DFT results

* ZrCl4 in P2/c, #13, -0.75% biaxial strain parallel to (010): LDA E(ε) − E(0) 0.347 meV per atom, average in-plane stress (tensile positive) -0.308 GPa
* Pb3Ge2Te5 in R-3m, #166, +2% biaxial strain parallel to (10-10): PET-OMat-S (machine-learned potential) E(ε) − E(0) 5.193 meV per atom, average in-plane stress (tensile positive) 1.247 GPa
* 15R-SiC in R3m, +0.5% biaxial strain in the (0001) plane: MEAM (force field) E(ε) − E(0) 0.964 meV per atom, average in-plane stress (tensile positive) 2.971 GPa
* ordered Ga0.5Al0.5P in Pmn2_1, #31, -3% biaxial strain parallel to (001): PBE E(ε) − E(0) 16.48 meV per atom, average in-plane stress (tensile positive) -4.265 GPa
* Sr3Zr2NbO9 in P-3m1, #164, +0.75% uniaxial strain parallel to [11-20]: PET-OMat-S (machine-learned potential) E(ε) − E(0) 0.415 meV per atom, σ_uniaxial (tensile > 0) 1.290 GPa
* ordered Cd0.875Hg0.125S in Cm, #8, +1% biaxial strain parallel to (010): Stillinger-Weber (force field) E(ε) − E(0) 1.974 meV per atom, average in-plane stress (tensile positive) 1.270 GPa
* RhPtAl2 in P4/mmm, #123, (001) biaxial strain, ε∥ = -2.25%, ε⊥ = 0: PET-MAD-S 1.6 (machine-learned potential) E(ε) − E(0) 17.02 meV per atom, average in-plane stress (tensile positive) -9.139 GPa
* BaSrZrSnO6 in F-43m, #216, (001) biaxial strain, ε∥ = +1.6%, ε⊥ = 0: rigid-ion Morse (force field) E(ε) − E(0) 8.632 meV per atom, average in-plane stress (tensile positive) 5.831 GPa
* AuZn2Ga2 in Ccc2, #37, -0.5% biaxial strain parallel to (010): MACE-MPA-0 (machine-learned potential) (remark: doubtful: it relaxed to a cell whose proportions differ from the given one's by over 8%) E(ε) − E(0) 0.207 meV per atom, average in-plane stress (tensile positive) -0.368 GPa
* Ta2O5 in Pbam, #55, shear strain of +3.6% between the [100] and [010] directions: PET-OMat-S (machine-learned potential) E(ε) − E(0) 1.357 meV per atom, σ_shear 0.294 GPa
* ordered In0.25Ga0.75Se0.75S0.25 in P3m1, #156, -1.6% biaxial strain parallel to (0001): PBE+D3(BJ) E(ε) − E(0) 4.610 meV per atom, average in-plane stress (tensile positive) -1.750 GPa
* Cd2Zn2PbGeO8 in Pmm2, #25, shear strain of +1.5% between the [100] and [010] directions: PBE E(ε) − E(0) 0.306 meV per atom, σ_shear 0.474 GPa
* Ni2Ag3Cu2Ga in Pmmm, #47, -3% biaxial strain parallel to (001): SCAN (remark: doubtful: it includes the strain energy of another functional's geometry) E(ε) − E(0) 0.883 meV per atom
* ZrScInC in P-6m2, #187, -1% biaxial strain parallel to (10-10): PET-MAD-S 1.6 (machine-learned potential) E(ε) − E(0) 2.394 meV per atom, average in-plane stress (tensile positive) -2.155 GPa
* SnPbGe2 in Pmm2, #25, -2.4% biaxial strain parallel to (100): PET-OMAD-S (machine-learned potential) E(ε) − E(0) 7.129 meV per atom, average in-plane stress (tensile positive) -1.671 GPa
* CrSi2 in P6422, -1.2% uniaxial strain along [0001]: PET-MAD-S 1.6 (machine-learned potential) E(ε) − E(0) 1.809 meV per atom, σ_uniaxial (tensile > 0) -4.261 GPa
* Co3Cu3Sn2 in Pmm2, -2.25% uniaxial strain along [010]: MACE-MPA-0 (machine-learned potential) E(ε) − E(0) 2.790 meV per atom, σ_uniaxial (tensile > 0) -3.046 GPa
* TiNiCo2Si2 in P2_1/c, #14, shear strain of +1.2% between the [100] and [010] directions: PET-OMat-S (machine-learned potential) E(ε) − E(0) 0.467 meV per atom, σ_shear 1.050 GPa
* Ba2SnTiO6 in Fm-3m, #225, -2% biaxial strain parallel to (001): rigid-ion Morse (force field) E(ε) − E(0) 8.675 meV per atom, average in-plane stress (tensile positive) -5.376 GPa
* β-quartz SiO2, ε = +1.5% along [1-100], all other strain components zero: BKS (force field) E(ε) − E(0) 2.301 meV per atom, σ_uniaxial (tensile > 0) 3.583 GPa
* galena (PbS) in Fm-3m, +3% uniaxial strain along [110]: PET-OMAD-S (machine-learned potential) E(ε) − E(0) 3.129 meV per atom, σ_uniaxial (tensile > 0) 1.328 GPa
* Ti2VCN2 in C2/m, #12, (100) biaxial strain, ε∥ = -1.5%, ε⊥ = 0: PBEsol (remark: doubtful) E(ε) − E(0) 9.611 meV per atom
* ScInN2 in R-3m, +2% biaxial strain in the (10-10) plane, other dimensions held: PBEsol E(ε) − E(0) 13.37 meV per atom, average in-plane stress (tensile positive) 8.526 GPa
* NbWAl10 in P312, #149, +1.5% biaxial strain parallel to (0001): PBE E(ε) − E(0) 5.096 meV per atom, average in-plane stress (tensile positive) 3.221 GPa
* ordered YScAl0.5In0.5N3 in P2/m, #10, (001) biaxial strain, ε∥ = -4.5%, ε⊥ = 0: r²SCAN E(ε) − E(0) 85.89 meV per atom, average in-plane stress (tensile positive) -26.94 GPa
* K3NaS2O8 in P-3m1, -1.2% biaxial strain in the (10-10) plane: PET-OMAD-S (machine-learned potential) E(ε) − E(0) 0.936 meV per atom, average in-plane stress (tensile positive) -0.888 GPa
* PdCr2RuP4 in P-3m1, #164, +1.2% biaxial strain parallel to (0001): MACE-MPA-0 (machine-learned potential) E(ε) − E(0) 2.599 meV per atom, average in-plane stress (tensile positive) 2.619 GPa
* MnVCS in P3m1, #156, +1.2% biaxial strain parallel to (0001): PET-OMat-S (machine-learned potential) E(ε) − E(0) 3.239 meV per atom, average in-plane stress (tensile positive) 3.757 GPa
* ordered Ga0.25Al0.75As in Cm, #8, shear strain of +4.5% between the [001] and [010] directions: PET-MAD-S 1.6 (machine-learned potential) E(ε) − E(0) 5.682 meV per atom, σ_shear 1.827 GPa
* La2FeScO6 in R-3, #148, -3% uniaxial strain parallel to [0001]: PET-OMat-S (machine-learned potential) E(ε) − E(0) 7.491 meV per atom, σ_uniaxial (tensile > 0) -6.308 GPa
* BiSb in P2/m, #10, shear strain of +1.5% between the [001] and [010] directions: MACE-MPA-0 (machine-learned potential) E(ε) − E(0) 0.170 meV per atom, σ_shear 0.104 GPa
* K2GeF6 in P-3m1, +1% uniaxial strain along [0001], other dimensions held: MACE-MPA-0+D3(BJ) (machine-learned potential) E(ε) − E(0) 0.218 meV per atom, σ_uniaxial (tensile > 0) 0.465 GPa